DFT results

r2SCAN molecular dynamics predicts that one impact of a neutral 15 eV He atom on adsorbate-free W(100) (incident along the normal, on a line that passes 1.86 Å from W at the top and 1.99 Å from W at the top, slab at 0 K, depths below the host's highest atom, negative above it) (remark: one trajectory, not a mean) has a slab kinetic energy at 0.5 fs of 0.00 eV, a slab kinetic energy at 2.9 fs of 0.00 eV, a slab kinetic energy at 5.4 fs of 0.00 eV, a slab kinetic energy at 7.8 fs of 0.00 eV, a slab kinetic energy at 10.4 fs of 0.00 eV and a slab kinetic energy at 13.3 fs of 0.02 eV.